formula, theory, result
LiRhO2(0001) on top of CuAlS2(101), r2SCAN+rVV10 with HSE06 band edges, VBM of LiRhO2 relative to CuAlS2 0.962 eV; CBM of LiRhO2 relative to CuAlS2 1.21 eV
HfO2(010) [Pbca] on top of triclinic HfZrO4(001) [baddeleyite (001)], r2SCAN+rVV10 with HSE06 band edges, VBM of HfO2 relative to HfZrO4 -0.497 eV; CBM of HfO2 relative to HfZrO4 0.144 eV